Crystal, Case, Theory, Remark, Interatomic distance of the newly created Mg-N bond in the reaction product [Å]
otherwise bare InN(10-10), "reaction Mg(C5H5)2(g) + NH2* → NH(MgC5H5)* + C5H6(g) (exchange with a surface group; the two bonds swap partners) at a surface In atom, adjacent N-H group, surface supercell of 1.61 nm²", r2SCAN+rVV10, the surface rearranged as it relaxed, 2.09